Calculated properties

BaAg2TiF8 [P2/m] by DFT (r2SCAN) (remark: doubtful) → hole conductivity effective mass (directional harmonic mean) 5.958 m0
monoclinic Bi2 Rh2 S1 Se1 [P21] by HISS (remark: doubtful) → hole conductivity effective mass (directional harmonic mean) 0.282 m0
monoclinic Ag2 Al2 S3 Se1 [C2] by DFT (r2SCAN) (remark: doubtful) → hole conductivity effective mass (directional harmonic mean) 1.160 m0
tetragonal Ga1 La1 O2 S1 [P4mm] by r2SCAN+rVV10 (remark: doubtful) → hole conductivity effective mass (directional harmonic mean) 0.747 m0
orthorhombic Al1 In5 P6 [Pmm2] by DFT-PBEsol → hole conductivity effective mass (directional harmonic mean) 0.176 m0, G_Hill 34.18 GPa, polycrystalline Young's modulus (Hill) 88.17 GPa, polycrystalline Poisson's ratio ν (Hill average) 0.290, empirically estimated Vickers hardness 5.161 GPa
orthorhombic Al1 Ba1 Ga1 Po4 [I222] by hybrid DFT (HSE06) → hole conductivity effective mass (directional harmonic mean) 0.221 m0, mixing enthalpy with respect to I422 BaAl2Po4 and I422 BaGa2Po4 1.060 meV/atom
triclinic Br2 Cl1 Ga1 Rb1 [P-1] by DFT-PBEsol (remark: doubtful) → hole conductivity effective mass (directional harmonic mean) 1.807 m0
orthorhombic Be1 Cd5 S4 Se2 [Pmm2] by DFT-PBEsol → hole conductivity effective mass (directional harmonic mean) 0.287 m0, G_Hill 19.89 GPa, polycrystalline Young's modulus (Hill) 53.80 GPa, polycrystalline Poisson's ratio ν (Hill average) 0.352, aggregate compressional wave velocity VP 4.177 km/s